Computed values

1. antifluorite K2Se: PBEsol (remark: without LO-TO splitting) maximum zone-center phonon frequency (no LO-TO splitting) 122 1/cm